Computed values

Al substituting for Si (next to 3 Pb and 1 Si) in PbSi3 (R3m) (1 in 21) was studied in DFT (PBEsol), where its average DOS within approximately ±0.4 eV of the Fermi level equals 0.182 states/eV per atom. Fe substituting for Ti in HfTiH4 (R-3m) (1 in 4) was studied in r2SCAN+rVV10, where its average DOS within approximately ±0.4 eV of the Fermi level equals 0.395 states/eV per atom. Within PBE+D3(BJ), PtSTe (P3m1) (remark: doubtful) is found to have an average DOS within approximately ±0.4 eV of the Fermi level of 0.278 states/eV per atom. Within DFT (r2SCAN), the neutral point defect Va_N in epsilon-dititanium nitride (24-atom cell) is found to have an average DOS within approximately ±0.4 eV of the Fermi level of 0.558 states/eV per atom. Within DFT (PBEsol), fcc Ir (Fm-3m) is found to have an average DOS within approximately ±0.4 eV of the Fermi level of 0.942 states/eV per atom, a Voigt–Reuss–Hill shear modulus of 243.4 GPa, an E_VRH of 604.8 GPa, a single-crystal elastic constant C11 of 651.8 GPa, a single-crystal elastic constant C12 of 260.9 GPa and a single-crystal elastic constant C44 of 281.9 GPa. In the lab, it shows a shear modulus of 214 GPa, a Young's modulus of 520 GPa (polycrystal, annealed), a C11 of 580 GPa (fcc, 298 K), a C12 of 242 GPa (fcc, 298 K) and a C44 of 256 GPa (fcc, 298 K). Cu₆SbAsSe₈ (Amm2) was studied in DFT (PBEsol), where its average DOS within approximately ±0.4 eV of the Fermi level equals 0.390 states/eV per atom and its enthalpy of mixing ΔH_mix from the I4̄2m end members Cu₃SbSe₄ and Cu₃AsSe₄ equals 1.925 meV per atom. The point defect As_Si in Ti₃Co₃GeSi₂ (P6̄2m) (25% As) was studied in DFT-LDA, where its average DOS within approximately ±0.4 eV of the Fermi level equals 0.748 states/eV per atom. Within GFN1-xTB (tight binding), the point defect Sb_Mo (site 1 of 2) in NbWMo₂S₈ (Pmm2) (1 in 4) (remark: doubtful: it relaxed to a cell whose proportions differ from the given one's by over 8%) is found to have an average DOS within approximately ±0.4 eV of the Fermi level of 0.297 states/eV per atom. The (100) surface of TiGeSi (Fdd2) (4.9 Å film) was studied in BLYP, where its average DOS within approximately ±0.4 eV of the Fermi level equals 0.556 states/eV per atom. The neutral point defect Al_P in Al₂NP (R3̄m) (28-atom cell) was studied in DFT (PBEsol), where its average DOS within approximately ±0.4 eV of the Fermi level equals 0.157 states/eV per atom. The neutral point defect Va_Al (next to 6 Al and 6 Nb) in TiNb₃Al₂C₂ (P3m1) (32-atom cell) was studied in DFT (PBE), where its average DOS within approximately ±0.4 eV of the Fermi level equals 0.452 states/eV per atom. SnPb3Ge4 (I-42m) was studied in DFT (PBEsol), where its average DOS within approximately ±0.4 eV of the Fermi level equals 0.155 states/eV per atom. Within DFT (r2SCAN), the point defect Li_Ga in A15 Mo₃Ga (Pm3̄n) (1 in 8) (remark: doubtful: the average over energy may be far from the value at the Fermi level itself, and can even change the other way) is found to have an average DOS within approximately ±0.4 eV of the Fermi level of 0.407 states/eV per atom. Mo₆IrCu (P4/mmm) was studied in DFT (r2SCAN), where its average DOS within approximately ±0.4 eV of the Fermi level equals 0.788 states/eV per atom. VSiC₂ (P3m1) was studied in DFT (PBEsol), where its average DOS within approximately ±0.4 eV of the Fermi level equals 0.441 states/eV per atom. TiV₇Al₄C₄ (Pm) was studied in optB88-vdW, where its average DOS within approximately ±0.4 eV of the Fermi level equals 0.543 states/eV per atom. AuGa₂ (I4/mcm) was studied in DFT (PBE), where its average DOS within approximately ±0.4 eV of the Fermi level equals 0.346 states/eV per atom. Within DFT (r2SCAN), the neutral point defect Va_Al (site 1 of 8) in Ti₃MoAl₈ (Imm2) (24-atom cell) is found to have an average DOS within approximately ±0.4 eV of the Fermi level of 0.478 states/eV per atom. Within vdW-DF, parkerite-type Rh₃Bi₂S₂ is found to have an average DOS within approximately ±0.4 eV of the Fermi level of 0.575 states/eV per atom. Within DFT (PBE), a neutral Ag-on-Pb antisite in Ag5Pb2O6 (P-31m) (26-atom cell) is found to have an average DOS within approximately ±0.4 eV of the Fermi level of 0.195 states/eV per atom. The point defect Co_Cu in LaCuGa₃ (I4mm) (1 in 5) was studied in DFT (PBEsol), where its average DOS within approximately ±0.4 eV of the Fermi level equals 0.383 states/eV per atom. Within DFT (PBEsol), the neutral point defect Va_C (site 4 of 6) in NbSiC₂ (P3m1) (48-atom cell) is found to have an average DOS within approximately ±0.4 eV of the Fermi level of 0.349 states/eV per atom. The point defect As_Si in PdNiGeSi (Pmn2₁) (1 in 8) was studied in DFT (r2SCAN), where its average DOS within approximately ±0.4 eV of the Fermi level equals 0.310 states/eV per atom. Within MS2, the point defect Al_Si (site 1 of 4) in Co₂PtNiSi₄ (Pm) (12.5% Al) is found to have an average DOS within approximately ±0.4 eV of the Fermi level of 0.250 states/eV per atom.